When an O atom (bonded to 1 In and 2 Ga; 2.60 Å from the defect) at interstitial H (charge -1; as H on metal; nearest metals Ga at 1.6 Å, Ga at 1.7 Å, Ga at 2.7 Å, Ga at 3.1 Å and Ga at 3.1 Å) in amorphous ternary oxide containing indium and gallium in a mole ratio of 1 to 5 is calculated with HSE06 on r2SCAN geometries (remark: such values missed their lab check; a learned potential made the glass; usually not the lowest form at this charge), the ¹⁷O quadrupole coupling constant (C_Q) is 5.80 MHz. When an O atom (bonded to 1 In and 2 Ga; 3.45 Å from the defect) at an O vacancy holding one H (charge +1; as H on metal; the missing O was bonded to 1 In, 2 Ga and 1 Zn; nearest metals Ga at 1.8 Å, Zn at 2.1 Å, Ga at 2.3 Å, In at 2.4 Å and Ga at 3.5 Å) in In-Ga-Zn oxide (amorphous, 1:4:1 metal atomic ratio) is calculated with DFT-r2SCAN (remark: such values missed their lab check; a learned potential made the glass), the ¹⁷O quadrupole coupling constant (C_Q) is 5.24 MHz and the asymmetry parameter of the nuclear quadrupole interaction is 0.58. When an O atom (bonded to 2 Ga and 1 Zn; 3.46 Å from the defect) at interstitial H (charge -1; as H on metal; nearest metals Ga at 1.5 Å, Zn at 2.1 Å, Ga at 2.7 Å, Zn at 2.9 Å and Ga at 3.1 Å) in amorphous ternary oxide containing gallium and zinc in a mole ratio of 1 to 1 is calculated with DFT-r2SCAN (remark: such values missed their lab check; a learned potential made the glass; usually not the lowest form at this charge; includes a lasting rearrangement of the glass), the ¹⁷O quadrupole coupling constant (C_Q) is 6.01 MHz and the asymmetry parameter of the nuclear quadrupole interaction is 0.17. When an O atom (bonded to 1 In and 2 Ga; 2.70 Å from the defect) at an O vacancy (charge 0; the missing O was bonded to 3 Ga; nearest metals Ga at 1.6 Å, Ga at 2.5 Å, Zn at 2.6 Å, Ga at 2.6 Å and Ga at 3.3 Å) in In-Ga-Zn oxide (amorphous, 1:3:2 metal atomic ratio) is calculated with DFT-r2SCAN (remark: such values missed their lab check; a learned potential made the glass; the sign means little, as η is near 1), the ¹⁷O quadrupole coupling constant (C_Q) is -3.38 MHz and the asymmetry parameter of the nuclear quadrupole interaction is 0.92. When an O atom (bonded to 2 In and 1 Ga; 2.70 Å from the defect) at interstitial H (charge -1; as a hydroxyl; nearest metals Ga at 2.4 Å, In at 2.5 Å, In at 2.7 Å, In at 2.9 Å and In at 3.0 Å) in amorphous In-Ga oxide (In:Ga = 2:1) is calculated with LAK on r2SCAN geometries (remark: such values missed their lab check; a learned potential made the glass; the structure isn't a minimum in HSE06; it may ionize in a larger cell; metals trap two of the electrons, and in HSE06 such forms are almost never as stable as charge +1), the ¹⁷O quadrupole coupling constant (C_Q) is 4.03 MHz. When an O atom (bonded to 2 In and 2 Zn; 2.76 Å from the defect) at an O vacancy holding two H (charge +2; as one H on metal and a hydroxyl; the missing O was bonded to 2 In and 2 Zn; nearest metals Zn at 2.2 Å, In at 2.2 Å, Zn at 2.3 Å, In at 2.6 Å and In at 2.9 Å) in amorphous ternary oxide containing indium and zinc in a mole ratio of 2 to 1 is calculated with HSE06 on r2SCAN geometries (remark: such values missed their lab check; a learned potential made the glass; includes a lasting rearrangement of the glass), the ¹⁷O quadrupole coupling constant (C_Q) is -3.16 MHz. We ran LAK on r2SCAN geometries on an O atom (bonded to 1 In, 1 Ga and 1 Zn; 3.00 Å from the defect) at an O vacancy (charge +2; the missing O was bonded to 1 In, 1 Ga and 1 Zn; nearest metals In at 2.2 Å, Ga at 2.3 Å, Zn at 2.4 Å, Zn at 3.2 Å and Zn at 3.3 Å) in In-Ga-Zn oxide (amorphous, 1:1:2 metal atomic ratio) (remark: such values missed their lab check; a learned potential made the glass) and found that its ¹⁷O quadrupole coupling constant (C_Q) is 5.41 MHz. We ran LAK on r2SCAN geometries on an O atom (bonded to 1 In and 2 Ga; 3.38 Å from the defect) at an O vacancy holding one H (charge -1; as H on metal; the missing O was bonded to 2 In and 2 Ga; nearest metals In at 1.6 Å, In at 2.1 Å, Ga at 2.2 Å, Ga at 2.3 Å and Zn at 3.4 Å) in amorphous In-Ga-Zn oxide (In:Ga:Zn = 2:3:1) (remark: such values missed their lab check; a learned potential made the glass; metals trap two of the electrons, and in HSE06 such forms are almost never as stable as charge +1; the sign means little, as η is near 1) and found that its ¹⁷O quadrupole coupling constant (C_Q) is -4.71 MHz. We ran DFT-r2SCAN on an O atom (bonded to 3 In at 2.07 to 2.08 Å) in In-Ga-Zn oxide (amorphous, 3:1:1 metal atomic ratio) (quenched structure 7, no defects) (remark: such values missed their lab check; a learned potential made the glass) and found that its ¹⁷O quadrupole coupling constant (C_Q) is 5.63 MHz and its asymmetry parameter of the nuclear quadrupole interaction is 0.34. We ran DFT-r2SCAN on an O atom (bonded to 4 In; 3.48 Å from the defect) (the lower in coupling of 2 such) at an O vacancy (charge +2; the missing O was bonded to 3 In; nearest metals In at 2.2 Å, In at 2.3 Å, In at 2.4 Å, In at 3.1 Å and In at 3.2 Å) in non-crystalline In2O3 (remark: such values missed their lab check; a learned potential made the glass) and found that its ¹⁷O quadrupole coupling constant (C_Q) is -2.50 MHz and its asymmetry parameter of the nuclear quadrupole interaction is 0.43. When an O atom (bonded to 2 In, 1 Ga and 1 Zn; 3.24 Å from the defect) at an O vacancy (charge 0; the missing O was bonded to 1 In, 1 Ga and 1 Zn; nearest metals Zn at 2.1 Å, In at 2.3 Å, Ga at 2.5 Å, Ga at 2.6 Å and Zn at 3.2 Å) in In-Ga-Zn oxide (amorphous, 3:2:1 metal atomic ratio) is calculated with DFT-r2SCAN (remark: such values missed their lab check; a learned potential made the glass), the ¹⁷O quadrupole coupling constant (C_Q) is 2.68 MHz and the asymmetry parameter of the nuclear quadrupole interaction is 0.09. We ran LAK on r2SCAN geometries on an O atom (bonded to 1 In and 2 Ga; to 2 In and 2 Ga without the defect; 2.82 Å from the defect) at an O vacancy (charge 0; the missing O was bonded to 2 Ga and 2 Zn; nearest metals Ga at 1.3 Å, Zn at 1.8 Å, Zn at 2.0 Å, Ga at 2.4 Å and Ga at 3.2 Å) in In-Ga-Zn oxide (amorphous, 1:2:1 metal atomic ratio) (remark: such values missed their lab check; a learned potential made the glass; includes a lasting rearrangement of the glass) and found that its ¹⁷O quadrupole coupling constant (C_Q) is -4.25 MHz. When an O atom (neighbours Zn at 1.92 Å (which has 3 O), Zn at 1.98 Å (4 O), In at 2.15 Å (6 O); 2.23 Å from the defect) at an O vacancy with one H 3.9 Å away (charge -1; as H on metal; the missing O was bonded to 1 In and 3 Zn; the metals nearest to the vacant site are Zn at 1.5 Å, Zn at 1.7 Å, Zn at 1.8 Å, Zn at 2.6 Å and Zn at 2.9 Å) in amorphous In-Zn oxide (In:Zn = 1:3) is calculated with DFT-r2SCAN (remark: such values missed their lab check; a learned potential made the glass; metals trap two of the electrons, and in HSE06 such forms are almost never as stable as charge +1), the ¹⁷O quadrupole coupling constant (C_Q) is 4.61 MHz and the asymmetry parameter of the nuclear quadrupole interaction is 0.73. When an O atom (bonded to 1 In and 2 Ga; 3.31 Å from the defect) at an O vacancy holding two H (charge +2; as one H on metal and a hydroxyl; the missing O was bonded to 3 Ga; nearest metals Ga at 1.8 Å, Ga at 2.3 Å, Ga at 2.7 Å, Ga at 3.0 Å and Ga at 3.0 Å) in amorphous ternary oxide containing indium and gallium in a mole ratio of 1 to 2 is calculated with DFT-r2SCAN (remark: such values missed their lab check; a learned potential made the glass), the ¹⁷O quadrupole coupling constant (C_Q) is 4.67 MHz and the asymmetry parameter of the nuclear quadrupole interaction is 0.26. We ran HSE06 on r2SCAN geometries on an O atom (bonded to 3 Ga at 1.81 to 1.92 Å) in amorphous ternary oxide containing gallium and zinc in a mole ratio of 5 to 1 (quenched structure 7, no defects) (remark: such values missed their lab check; a learned potential made the glass) and found that its ¹⁷O quadrupole coupling constant (C_Q) is 5.01 MHz. When an O atom (neighbours In at 2.01 Å (which has 5 O), In at 2.02 Å (6 O), In at 2.08 Å (6 O); 2.73 Å from the defect) at interstitial H (charge -1; as H on metal; nearest metals In at 1.9 Å, In at 1.9 Å, In at 3.1 Å, In at 3.3 Å and Zn at 3.4 Å) in amorphous ternary oxide containing indium and zinc in a mole ratio of 5 to 1 is calculated with HSE06 on r2SCAN geometries (remark: such values missed their lab check; a learned potential made the glass; usually not the lowest form at this charge), the ¹⁷O quadrupole coupling constant (C_Q) is 5.10 MHz and the asymmetry parameter of the nuclear quadrupole interaction is 0.10. We ran HSE06 on r2SCAN geometries on an O atom (bonded to 3 In and 1 Zn; 3.89 Å from the defect) at an O vacancy with one H 2.2 Å away (charge -1; as H on metal; the missing O was bonded to 2 Ga and 1 Zn; the metals nearest to the vacant site are Ga at 1.6 Å, Ga at 1.6 Å, Zn at 2.1 Å, Ga at 3.2 Å and Zn at 3.4 Å) in melt-quenched amorphous InGaZnO4 (quench rate 3 K/ps) (remark: such values missed their lab check; a learned potential made the glass; metals trap two of the electrons, and in HSE06 such forms are almost never as stable as charge +1) and found that its ¹⁷O quadrupole coupling constant (C_Q) is 2.56 MHz. When an O atom (bonded to 3 In and 1 Zn; 2.60 Å from the defect) at an O vacancy holding one H (charge -1; as H on metal; the missing O was bonded to 2 In and 2 Zn; nearest metals Zn at 1.5 Å, In at 1.7 Å, Zn at 2.1 Å, In at 2.5 Å and In at 3.5 Å) in In-Ga-Zn oxide (amorphous, 2:1:3 metal atomic ratio) is calculated with HSE06 on r2SCAN geometries (remark: such values missed their lab check; a learned potential made the glass; it may ionize in a larger cell; metals trap two of the electrons, and in HSE06 such forms are almost never as stable as charge +1), the ¹⁷O quadrupole coupling constant (C_Q) is 2.90 MHz. We ran HSE06 on r2SCAN geometries on an O atom (bonded to 1 In and 2 Ga; 3.99 Å from the defect) at interstitial H (charge +1; as a hydroxyl; nearest metals In at 2.4 Å, Ga at 2.4 Å, Ga at 2.5 Å, In at 2.6 Å and In at 3.8 Å) in amorphous ternary oxide containing indium and gallium in a mole ratio of 1 to 1 (remark: such values missed their lab check; a learned potential made the glass) and found that its ¹⁷O quadrupole coupling constant (C_Q) is 6.35 MHz. When an O atom (bonded to 4 Zn; 3.54 Å from the defect) at an O vacancy (charge +2; the missing O was bonded to 1 In and 2 Zn; nearest metals In at 2.2 Å, Zn at 2.7 Å, Zn at 2.8 Å, Zn at 2.8 Å and Zn at 3.0 Å) in In-Ga-Zn oxide (amorphous, 5:1:6 metal atomic ratio) is calculated with DFT-r2SCAN (remark: such values missed their lab check; a learned potential made the glass; includes a lasting rearrangement of the glass), the ¹⁷O quadrupole coupling constant (C_Q) is -1.73 MHz and the asymmetry parameter of the nuclear quadrupole interaction is 0.25. We ran HSE06 on r2SCAN geometries on an O atom (bonded to 4 Zn at 1.93 to 2.12 Å) in amorphous ternary oxide containing gallium and zinc in a mole ratio of 1 to 5 (quenched structure 5, no defects) (remark: such values missed their lab check; a learned potential made the glass) and found that its ¹⁷O quadrupole coupling constant (C_Q) is 2.13 MHz. When an O atom (bonded to 2 Ga and 1 Zn; 3.73 Å from the defect) at an O vacancy (charge +2; the missing O was bonded to 3 Ga; nearest metals Ga at 2.5 Å, Ga at 3.3 Å, Zn at 3.3 Å, Zn at 3.4 Å and Ga at 3.5 Å) in amorphous ternary oxide containing gallium and zinc in a mole ratio of 2 to 1 is calculated with HSE06 on r2SCAN geometries (remark: such values missed their lab check; a learned potential made the glass; includes a lasting rearrangement of the glass), the ¹⁷O quadrupole coupling constant (C_Q) is 6.30 MHz. When an O atom (bonded to 4 Zn at 1.94 to 2.05 Å) in amorphous ternary oxide containing indium and zinc in a mole ratio of 1 to 5 (quenched structure 4, no defects) is calculated with DFT-r2SCAN (remark: such values missed their lab check; a learned potential made the glass), the ¹⁷O quadrupole coupling constant (C_Q) is 4.31 MHz and the asymmetry parameter of the nuclear quadrupole interaction is 0.24. We ran LAK on r2SCAN geometries on an O atom (bonded to 1 In and 2 Ga; 3.57 Å from the defect) at an O vacancy holding two H (charge +2; as one H on metal and a hydroxyl; the missing O was bonded to 1 In and 2 Zn; nearest metals Zn at 1.9 Å, Zn at 2.0 Å, In at 2.1 Å, In at 3.3 Å and Ga at 3.4 Å) in In-Ga-Zn oxide (amorphous, 3:1:2 metal atomic ratio) (remark: such values missed their lab check; a learned potential made the glass) and found that its ¹⁷O quadrupole coupling constant (C_Q) is 3.92 MHz. When an O atom (bonded to 1 In and 3 Zn; 3.95 Å from the defect) at an O vacancy with one H 2.9 Å away (charge -1; as H on metal; the missing O was bonded to 1 In and 3 Zn; the metals nearest to the vacant site are Zn at 1.5 Å, Zn at 1.6 Å, Zn at 1.9 Å, In at 2.7 Å and In at 2.9 Å) in amorphous ternary oxide containing indium and zinc in a mole ratio of 1 to 2 is calculated with DFT-r2SCAN (remark: such values missed their lab check; a learned potential made the glass; metals trap two of the electrons, and in HSE06 such forms are almost never as stable as charge +1), the ¹⁷O quadrupole coupling constant (C_Q) is 1.59 MHz and the asymmetry parameter of the nuclear quadrupole interaction is 0.44. We ran HSE06 on r2SCAN geometries on an O atom (bonded to 1 Ga and 2 Zn at 1.81 to 1.95 Å) in amorphous In-Ga-Zn oxide (In:Ga:Zn = 1:1:4) (defect-free, quenched sample 5) (remark: such values missed their lab check; a learned potential made the glass) and found that its ¹⁷O quadrupole coupling constant (C_Q) is -4.45 MHz. We ran LAK on r2SCAN geometries on an O atom (bonded to 2 Ga and 2 Zn; 2.80 Å from the defect) at interstitial H (charge -1; as H on metal; nearest metals Zn at 1.7 Å, Ga at 1.7 Å, Zn at 2.7 Å, Zn at 3.0 Å and Zn at 3.1 Å) in amorphous ternary oxide containing gallium and zinc in a mole ratio of 1 to 2 (remark: such values missed their lab check; a learned potential made the glass; usually not the lowest form at this charge) and found that its ¹⁷O quadrupole coupling constant (C_Q) is -1.99 MHz.